Computed values

| Compound | Space group | Functional | Result |
|---|---|---|---|
| orthorhombic MnCoMg2O4 | Cmmm, no. 65 | r2SCAN+U | max. atomic moment 4.17 Bohr magnetons; μ_0M_s 0.00 T; lowest energy among non-FM spin configurations, referenced to FM -83 meV per magnetic atom |
| hexagonal thallium cobalt trichloride | P63/mmc, no. 194 | r2SCAN+U | max. atomic moment 2.66 Bohr magnetons; μ_0M_s 0.00 T; lowest energy among non-FM spin configurations, referenced to FM -9 meV per magnetic atom |
| monoclinic FeLi2O3 | C2/m, no. 12 | r2SCAN | max. atomic moment 2.99 Bohr magnetons; μ_0M_s 0.00 T; lowest energy among non-FM spin configurations, referenced to FM -116 meV per magnetic atom |
| tetragonal Mn2YB2 | I4/mmm, no. 139 | r2SCAN | max. atomic moment 2.95 Bohr magnetons; μ_0M_s 0.00 T; magnitude of the spin polarisation of the Fermi-level density of states 0.0 %; lowest energy among non-FM spin configurations, referenced to FM -67.2 meV per magnetic atom |